Computed values

| formula | space group | system | theory | remark | result | observed |
|---|---|---|---|---|---|---|
| La3Au2Ag3 | P-62m | - | HSE | - | electronic DOS in a window of about ±0.4 eV centered on the Fermi energy 0.614 states/eV per atom | - |
| Mo3TiS5Se3 | No. 8 | substitutional As on the Se site (AsSe) (site 2 of 3), 1/6 substitution | r²SCAN | - | electronic DOS in a window of about ±0.4 eV centered on the Fermi energy 0.473 states/eV per atom | - |
| BiSn2Pd9 | No. 123 | - | TM | - | electronic DOS in a window of about ±0.4 eV centered on the Fermi energy 0.360 states/eV per atom | - |
| Zn4PdSc | No. 216 | neutral Pd-site vacancy (VPd), supercell of 24 atoms | GGA-PBEsol | - | electronic DOS in a window of about ±0.4 eV centered on the Fermi energy 0.555 states/eV per atom | - |
| La3Ag2Al7 | R-3m | - | r²SCAN | - | electronic DOS in a window of about ±0.4 eV centered on the Fermi energy 0.378 states/eV per atom | - |
| Ga4ZrSc | No. 44 | substitutional Ta on the Sc site (TaSc), 12.5% Ta doping | r2SCAN+SOC | - | electronic DOS in a window of about ±0.4 eV centered on the Fermi energy 0.339 states/eV per atom | - |
| SrAgCuGe2 | F222 | - | PBEsol+U+SOC | - | electronic DOS in a window of about ±0.4 eV centered on the Fermi energy 0.337 states/eV per atom | - |
| CoIrRu2 | No. 187 | substitutional Ni on the Ir site (NiIr), 25% Ni doping | r²SCAN | - | electronic DOS in a window of about ±0.4 eV centered on the Fermi energy 1.034 states/eV per atom; spin polarization near the Fermi level 2.24 %; maximum site-projected spin moment 1.777 μB | - |
| Ir3Ru3W2 | No. 187 | neutral W antisite on the Ru site (WRu), supercell of 24 atoms | mBEEF | - | electronic DOS in a window of about ±0.4 eV centered on the Fermi energy 0.594 states/eV per atom | - |
| AlCu2Ti | No. 225 | - | SG4 | - | electronic DOS in a window of about ±0.4 eV centered on the Fermi energy 0.453 states/eV per atom | - |
| Heusler GaMnCo2 | - | - | TM | - | electronic DOS in a window of about ±0.4 eV centered on the Fermi energy 0.643 states/eV per atom; spin polarization near the Fermi level 56.06 %; maximum site-projected spin moment 2.644 μB | ordered moment 3 μB (L21, for Mn) |
| HfFePtAl | F-43m | - | HSE | - | electronic DOS in a window of about ±0.4 eV centered on the Fermi energy 0.379 states/eV per atom; spin polarization near the Fermi level 12.38 %; maximum site-projected spin moment 1.680 μB | - |
| InSn3Ge11C3 | No. 1 | two solute atoms far from each other | HSE03 | - | electronic DOS in a window of about ±0.4 eV centered on the Fermi energy 0.106 states/eV per atom | - |
| HgPd5Se | No. 123 | substitutional Te on the Se site (TeSe), 1/4 substitution | GGA-PBEsol | - | electronic DOS in a window of about ±0.4 eV centered on the Fermi energy 0.360 states/eV per atom | - |
| AgIrZrSc | No. 216 | neutral Ir-site vacancy (VIr), supercell of 32 atoms | HSE | - | electronic DOS in a window of about ±0.4 eV centered on the Fermi energy 0.578 states/eV per atom | - |
| In2Ag | No. 225 | neutral In antisite on the Ag site (InAg), supercell of 24 atoms | GGA-PBEsol | doubtful | electronic DOS in a window of about ±0.4 eV centered on the Fermi energy 0.381 states/eV per atom | - |